Simulation summary

hydroxylated wurtzite ZnO(0001), with 5.6 bridging OH per nm², surface Zn atom (bonded to 4 O; 1.3 Å below the adsorbate-free surface's top heavy atom) beside intact adsorbed SiMe3(NMe2), coverage 0.92 per nm² | r²SCAN+rVV10 (remark: the slab has an unscreened polarization field; a bond of the surface opens) | length of the shortest zinc–oxygen bond: 1.96 Å | largest bonded Zn–O distance: 2.04 Å